DFT results

Calculations on Ga on Si's site next to a vacancy of Si in zinc-blende SiGe (F-43m) (an ordered alloy, net spin 0 μB at charge +1 and 1 μB at charge 0) with HISS (remark: the same atoms are lower as another defect; such values missed their lab check) yield an emission bandwidth at 0 K for electron capture by a center of charge +1 of 0.10 eV and an emission FWHM at 0 K for hole capture in charge state 0 of 0.08 eV.
Calculations on Hf_i in monoclinic HfO2 (net spin moment: 1 μB for charge +1, 0 μB for charge 0, metastable defect configuration for charge 0) with r²SCAN (remark: one vibration describes it poorly; the host also self-traps holes; such values missed their lab check) yield an emission FWHM at 0 K for hole capture in charge state 0 of 0.37 eV.
With HISS, we obtain for Be on C's site in 4H-SiC (P63mc) (on the quasi-cubic site of C, net spin 0 μB at charge +4 and 1 μB at charge +3) (remark: it has rearranged away from the named sites; an unsure charge correction; such values missed their lab check) an emission bandwidth at 0 K for electron capture by a center of charge +4 of 0.39 eV.
Calculations on Se_O in sapphire (Al2O3) (N↑ − N↓ equivalent to 1 μB at q = +5 and 0 μB at q = +4) with r²SCAN (remark: it has rearranged away from the named sites; an unsure charge correction; such values missed their lab check) yield an emission bandwidth at 0 K for electron capture by a center of charge +5 of 0.60 eV.
Calculations on C_O in β-Ga2O3 (O site surrounded by 3 Ga atoms averaging 1.87 Å away, m_tot(q = +1) = 1 μB, m_tot(q = 0) = 0 μB) with HISS (remark: one charge is never the lowest (negative U); such values missed their lab check) yield an emission bandwidth at 0 K for electron capture by a center of charge +1 of 0.67 eV.
With r²SCAN, we obtain for Co_Si in Si (N↑ − N↓ equivalent to 2 μB at q = -1 and 3 μB at q = -2) (remark: one charge would lose its carrier to a band; such values missed their lab check) an emission FWHM at 0 K for hole capture in charge state -2 of 0.09 eV.
Calculations on Sc_Ga–V_Ga in GaN (N↑ − N↓ equivalent to 2 μB at q = +1 and 3 μB at q = 0) with HSE06 (remark: may be a broken-symmetry spin state; the spin is unsure; the pair isn't bound at some charges; such values missed their lab check) yield an emission bandwidth at 0 K for electron capture by a center of charge +1 of 0.32 eV.
With HSE06, we obtain for H_i in diamond (C) (N↑ − N↓ equivalent to 0 μB at q = +1 and 1 μB at q = 0) (remark: such values missed their lab check) an emission bandwidth at 0 K for electron capture by a center of charge +1 of 0.90 eV.
Calculations on Sb_N in β-Si3N4 (P63/m) (N site in a shell of 3 Si, mean radius 1.74 Å, charge states +2 and +1 with net moments of 0 μB and 1 μB respectively, the +2 state being metastable) with r²SCAN (remark: it has rearranged away from the named sites; one charge is never the lowest (negative U); such values missed their lab check) yield an emission bandwidth at 0 K for electron capture by a center of charge +2 of 0.55 eV.
Calculations on Rh_Zr in baddeleyite (ZrO2) (N↑ − N↓ equivalent to 1 μB at q = 0 and 0 μB at q = -1) with HISS (remark: such values missed their lab check) yield an emission bandwidth at 0 K for electron capture by a center of charge 0 of 0.58 eV.
Calculations on interstitial Na in α-quartz SiO2 (P3221) (net spin 1 μB at charge 0 and 0 μB at charge -1, in a metastable form at charge 0) with HSE06 (remark: one charge is never the lowest (negative U); such values missed their lab check) yield an emission FWHM at 0 K for hole capture in charge state -1 of 0.61 eV.